crystal & space group & case & functional & enthalpy of formation [eV per atom] \\
\hline
monoclinic Sn2PtS4Se2 & Cm & 2D slab, layer number N = 1 & r2SCAN+D3(BJ) & -0.45 \\